Calculated properties

With HSE06, we obtain for the (11-20) surface of SrZnBiH (space group P3m1, No. 156) (film 9.0 angstroms in thickness) an IP of 4.6 eV.